Computed values

Task: estimate the DFT (r2SCAN) result for interstitial Br ($\mathrm{Br_{i}}$) diffusion in nickel monosilicide (Pnma) (relaxed state Br sitting on a Si site, Si expelled, highest migration saddle along [010], Br surrounded by 3 Ni and 3 Si, host Ni and Si atoms moved off lattice positions).
Answer: minimum Br-Ni distance 2.23 Å, minimum Br-Si distance 2.46 Å, distance from Br to the nearest ideal Si lattice site (vacant) 0.96 Å and distance from Br to the nearest Ni vacancy 1.5 Å